DFT results

At the r2SCAN level, trigonal Zr10AlSb6O (P-31m) shows a theoretical density of 7.52 g/cm³, a cohesive energy of 5.28 eV/atom and a N(EF) of 0.538 per eV per atom.

According to r2SCAN, orthorhombic perovskite ScCrO3 has a theoretical density of 4.85 g/cm³, an energy above the lowest-energy combination of other phases of 22 meV per atom and a cohesive energy of 6.34 eV/atom.

At the r2SCAN+rVV10 level, MgZnSnO4 (Imma) shows a theoretical density of 5.69 g/cm³, an energy above the lowest-energy combination of other phases of -11 meV per atom and a cohesive energy of 4.81 eV/atom.

At the LDA level, monoclinic TlNiS (P2_1/c) shows a theoretical density of 8.55 g/cm³, an energy above the lowest-energy combination of other phases of 59 meV per atom and a N(EF) of 0.18 per eV per atom.

According to r2SCAN, Hf2CS MAX phase (P63/mmc) has a theoretical density of 11.21 g/cm³, an energy above the lowest-energy combination of other phases of -45 meV per atom, a cohesive energy of 7.31 eV/atom and a N(EF) of 0.14 per eV per atom.

According to r2SCAN, orthorhombic Ca2AuZn (Amm2) has a theoretical density of 5.56 g/cm³, an energy above the lowest-energy combination of other phases of 22 meV per atom, a cohesive energy of 2.83 eV/atom and a N(EF) of 0.63 per eV per atom.

According to r2SCAN+rVV10, hexagonal Sc3CuAl3Ge2 (P-62m) has a theoretical density of 4.60 g/cm³, an energy above the lowest-energy combination of other phases of -31 meV per atom, a cohesive energy of 4.71 eV/atom and a N(EF) of 0.42 per eV per atom.

At the r2SCAN+U level, trirutile Bi2MgO6 shows a theoretical density of 7.81 g/cm³.

According to r2SCAN+rVV10, Hg3CdSe4 (Pmn21) has a theoretical density of 7.40 g/cm³, an energy above the lowest-energy combination of other phases of 25 meV per atom and a cohesive energy of 2.14 eV/atom.

According to r2SCAN, cubic Cs2ZnOs(CN)6 (Fm-3m) has a theoretical density of 3.76 g/cm³, an energy above the lowest-energy combination of other phases of -42 meV per atom and a cohesive energy of 5.60 eV/atom.

According to r2SCAN+U, Fe15Ge8O36 (P-1) has a theoretical density of 5.00 g/cm³ and an energy above the lowest-energy combination of other phases of 19 meV per atom.

According to r2SCAN, tetragonal Hf5NbSi4 (P4/m) has a theoretical density of 10.37 g/cm³, an energy above the lowest-energy combination of other phases of 3 meV per atom, a cohesive energy of 6.54 eV/atom and a N(EF) of 0.52 per eV per atom.